bare RuAl (110) substrate, surface Ru atom (bonded to 6 Al and 4 Ru, and to C of the adsorbate; level with the adsorbate-free surface's top heavy atom) beside reacted hexafluorobutadiene (split into 3 × F (on Al and Ru) and C4F3 (on Al and Ru)), coverage 1.00 per nm² | r2SCAN+rVV10 (remark: other products may be lower) | d_min(Ru–Al): 2.52 Å | distance from Ru to its farthest bonded Al neighbor: 2.65 Å | smallest bond length d(Ru–Ru): 2.90 Å | length of the longest ruthenium–ruthenium bond: 2.99 Å | interatomic distance of the Ru-C bond (substrate to adsorbate): 1.88 Å